In2TeSe (space group P2/m) by r²SCAN+rVV10 -> calculated band gap 0.56 eV
Pt₂MgSrSi₂ (space group P3̄m1, No. 164), (101̄0) surface, thickness t = 11.0 Å by r2SCAN meta-GGA -> electron work function 4.45 eV
Y4Rh3Pd (space group P4/mmm) by rev-vdW-DF2 -> DOS within ~0.4 eV of EF 0.533 states/eV per atom
CdPb₃S₂Se₂ (space group R3̄m, No. 166) by PET-OMat-S (machine-learned potential) -> modulus of rigidity (Hill average) 16.86 GPa, Young's modulus (Voigt–Reuss–Hill average) 45.64 GPa, C11 67.88 GPa, C12 44.74 GPa, C13 41.12 GPa, C33 79.23 GPa